Computed values

S-doped SnO2 (P42/mnm, 3.12% of O sites substituted, 1.7×10²¹ cm⁻³), periodic array of neutral dopants, at the undoped r2SCAN lattice, site symmetry m, no spin-orbit coupling; LAK on r2SCAN geometries (remark: not checked against measurements; another form is close in energy, and other methods may prefer it; the valence band edge is ill-defined); doping shift ΔE_v of the lowest-energy component of the split VB edge -0.179 eV; VBM spectral weight (lowest split component) 66 %; energy shift upon doping of the second-lowest component of the split valence band maximum 0.360 eV; spectral weight w of the second-lowest-lying state split from the VB edge 25 %